DFT results

crystal, case, functional, remark, Zn 1s BE shift (initial state only) vs. mean Zn BE of the defect-free film [eV], defect-induced initial-state shift in the Zn 1s binding energy of the same atom [eV]
low-density non-crystalline InGaZnO4 (mass density 5.53 g/cm³), "Zn atom (bonded to 4 O; 3.42 Å from the defect) at an O vacancy (charge 0; the missing O was bonded to 1 In, 2 Ga and 1 Zn; nearest metals Ga at 1.7 Å, Zn at 1.8 Å, In at 2.4 Å, Ga at 2.5 Å and Ga at 3.4 Å)", r²SCAN, not checked against measurements; a learned potential made the glass; with the core hole its sign may differ, 0.03, 0.05